DFT results

Calculations on hexagonal BN (+5.4% shear strain between [1-100] and [11-20]) with GFN1-xTB (tight binding) (remark: doubtful) yield a hole eff. mass (directional harmonic avg.) of 1.258 m_0.
With PBEsol, we obtain for the Ta-Os-In-Zn compound TaOsInZn (P4mm) (at 8 GPa) a unit-cell parameter a of 3.080 Å, a cell length c of 6.535 Å, a D<sub>calc</sub> of 14.77 g cm⁻³, a mean nearest-neighbour distance of 2.624 Å and a ⟨d<sub>NN</sub>⟩ (In site, 14-fold coordination) of 2.983 Å.
With revPBE, we obtain for zinc-blende NbN (remark: doubtful: it includes the strain energy of another functional's geometry) an energy difference ΔE vs. the rock salt (B1) structure of 220.9 meV/atom.
Calculations on Co<sub>5</sub>Ge<sub>2</sub>Si<sub>3</sub> (P4/mmm) (+1% biaxial strain in the (001) plane) with PBE yield a unit-cell parameter a of 2.818 Å, a cell length c of 14.60 Å, a D<sub>calc</sub> of 7.507 g cm⁻³, a mean nearest-neighbour distance of 2.432 Å, a minimum first-shell distance around Ge of 2.529 Å and a distance from Ge to its farthest first-shell neighbor of 3.114 Å.
With PBEsol, we obtain for CaCo<sub>2</sub>Si<sub>4</sub>O<sub>12</sub> (C2) an electronic DOS in a window of about ±0.4 eV centered on the Fermi energy of 0.440 states/eV per atom and a spin polarization near the Fermi level of -66.33 %.
With PBE, we obtain for a sheet of NbSnSe<sub>2</sub>Te<sub>2</sub> (+4.8% biaxial strain in its plane) a mean nearest-neighbour distance of 2.716 Å, a geometric thickness (center to center of the outermost atoms) of 3.131 Å, a minimum first-shell distance around Se of 2.480 Å and a distance from Se to its farthest first-shell neighbor of 2.556 Å.
Calculations on Hf<sub>2</sub>SSe<sub>3</sub> (P3m1) (+2% biaxial strain in the (0001) plane) with MACE-MPA-0+D3(BJ) (machine-learned potential) yield a lowest ω<sub>opt</sub>(Γ) (< 0 if imaginary) of 21.74 1/cm.
Calculations on the Mn-Ag-Cu compound Mn<sub>3</sub>Ag<sub>2</sub>Cu<sub>5</sub> (P4/mmm) with LDA (remark: doubtful: it includes the strain energy of another functional's geometry) yield an enthalpy of formation of 0.31 eV atom⁻¹.